With rev-vdW-DF2, we obtain for GaB5N4As2 [P3m1] (at 8 GPa) (remark: doubtful) an electronic density of states near the Fermi level (within about 0.4 eV) of 0.110 states/eV per atom. Calculations on TiTaAl2 [C2/m] (uniaxial [010] strain of +1.5%, laterally clamped) with DFT (r2SCAN) yield an electronic density of states near the Fermi level (within about 0.4 eV) of 0.575 states/eV per atom. With r2SCAN+SOC, we obtain for Ba2TaSnO6 [P4/mmm] an electronic density of states near the Fermi level (within about 0.4 eV) of 0.145 states/eV per atom. With LAK, we obtain for Ti3NiSi8 [Pm-3m] an electronic density of states near the Fermi level (within about 0.4 eV) of 0.574 states/eV per atom. With optB88-vdW, we obtain for TaNbW2 [C2/c] an electronic density of states near the Fermi level (within about 0.4 eV) of 0.702 states/eV per atom and a ΔE relative to the C2/m ordered structure (44% unlike pairs) of -0.833 meV atom⁻¹. With rev-vdW-DF2, we obtain for As2AlB3N6 [P3m1] (at 1 GPa) an electronic density of states near the Fermi level (within about 0.4 eV) of 0.191 states/eV per atom. With DFT (r2SCAN), we obtain for HfWNbC3 [P-3m1] (at 15 GPa) an electronic density of states near the Fermi level (within about 0.4 eV) of 0.314 states/eV per atom. Calculations on AlB2As3 [P3m1] (+1.6% biaxial strain in (0001), no Poisson relaxation) with rVV10 yield an electronic density of states near the Fermi level (within about 0.4 eV) of 0.236 states/eV per atom and an avg. in-plane stress (+ = tension) of 4.031 GPa. Calculations on CoPdSi4 [R-3m] (uniaxial [0001] strain of -3%) with AM05 (remark: doubtful: the average over energy may be far from the value at the Fermi level itself, and can even change the other way) yield an electronic density of states near the Fermi level (within about 0.4 eV) of 0.220 states/eV per atom. Calculations on ScB2N3 [P63/mmc] with r2SCAN+rVV10 yield an electronic density of states near the Fermi level (within about 0.4 eV) of 0.210 states/eV per atom. Calculations on BaSrRuTiO6 [P4/nmm] with DFT (PBE) yield an electronic density of states near the Fermi level (within about 0.4 eV) of 0.326 states/eV per atom, a spin polarization around the Fermi energy of 6.76 %, a maximum atom-resolved spin moment of 0.559 Bohr magnetons and a configurational energy (F-43m ordering taken as zero) of 14.81 meV atom⁻¹. With DFT (r2SCAN), we obtain for WTiMo2Te8 [Pmm2] (-0.75% uniaxial strain along [100]) an electronic density of states near the Fermi level (within about 0.4 eV) of 0.391 states/eV per atom.